Computed values

Within r2SCAN with semicore states, a Zn atom (bonded to 4 O at 1.86 to 2.09 Å) in non-crystalline InGaZnO4 formed by cooling at 3 kelvin per picosecond (defect-free, quenched sample 2) (remark: such values missed their lab check; a learned potential made the glass) is found to have a ⁶⁷Zn quadrupolar coupling constant C_Q of -27.1 MHz. The reaction O-HfCl3* + H → O-HfCl2* + HCl (ligand's removal by a hydrogen atom; following O-H* + HfCl4 → O-HfCl3* + HCl; the grafted Hf is bonded to one O and one OH of the surface) on low-cristobalite SiO2(101) with 4.9 single silanol groups per square nanometre (1.63 nm² cell) was studied in HSE06-D3(BJ)//r2SCAN+rVV10 (remark: not checked against measurements; a lower path may exist; no saddle was found), where its transition-state energy relative to the adsorbed state equals 0.82 eV and its overall activation energy, largest rise from any state to a later one, with desorption included equals 0.83 eV.